According to HSE06, a Si$_{As}$ center in ordered AlSb$_{0.5}$As$_{0.5}$ (space group P-4m2) (ordered alloy) has a distance from the Si atom to its nearest neighbour, Al (charge 0) of 2.43 Å and a displacement of the Si atom from the lattice site (charge 0) of 0.02 Å.